crystal  system  method  remark  harmonic normal-mode frequency [cm-1]
SiO<sub>2</sub>(101) (α-cristobalite, 4.9 single silanols/nm²)  band of the O-H stretch of hydrogen-bonded OH bonded to Si (mixed with the O-H stretch of hydrogen-bonded OH bonded to Hf and Si; one mode per cell) at the reacting site after the step O-HfI3* + H2O → O-HfI2(OH)* + HI (earlier: HfI4 binds at O-H and loses I as HI), computational cell 1.6 nm² in area  PBEsol  such values missed their lab check in r2SCAN+rVV10; the product may have lower forms  2980